amorphous SiO2 with a surface Si-CH3 density of 4.1 nm⁻², etch step (*O)3Si(CH3) + HF(g) + H2O(g) → (*O)2SiF(CH3) + *OH + H2O(g) (HF breaking the Si-O back bond, with H2O as the proton's relay), Si center with bond distances of 1.61, 1.64 and 1.66 Å to O and 1.84 Å to C before reaction, 1.66 Å bond cleaved, 1.45 nm² simulation cell
functional: rev-vdW-DF2//r2SCAN+rVV10
remark: not checked against measurements; one patch of a glass that a learned potential made; one site of one small amorphous model
total adsorption energy of the two co-adsorbed reactants (negative for exothermic adsorption): -1.08 eV
net energy change from separated reactants to separated products at the best site located: -1.82 eV

dimerized Si(100)-(2×1) with one terminal Si-H bond per dimer atom, etch step (*O)(*Si)(*SiH)SiF + HF(g) + H2O(g) → (*Si)(*SiH)SiF2···*OH + H2O(g) (HF adding across the Si-O back bond, with H2O as the proton's relay; O inserted in one of its back bonds), supercell cross-section 1.18 nm²
functional: HSE06-D3(BJ)//r2SCAN+rVV10 with a CCSD(T) cluster correction
remark: not checked against measurements
total adsorption energy of the two co-adsorbed reactants (negative for exothermic adsorption): -0.76 eV
relative energy of the separated products (separated reactants = 0): 0.59 eV
adsorbed product complex energy with respect to the isolated reactants: -0.10 eV

a-Si3N4 surface model with 4.3 NH2 sites and 4.3 NH sites per nm², etch step (*N)2(*NH)SiF + HF(g) + H2O(g) → (*N)(*NH)SiF2 + *NH + H2O(g) (HF breaking the Si-N back bond (to *N), with H2O as the proton's relay), reacting Si: initial d(Si-F) = 1.61 Å, d(Si-N) = 1.70, 1.78, 1.82 Å, 1.78 Å bond broken, 1.16 nm² supercell
functional: RPBE//r2SCAN+rVV10
remark: not checked against measurements; one patch of a glass that a learned potential made; one site of one small amorphous model; the surface is metastable, as it has a lower form
total adsorption energy of the two co-adsorbed reactants (negative for exothermic adsorption): -0.69 eV
net energy change from separated reactants to separated products at the best site located: -1.71 eV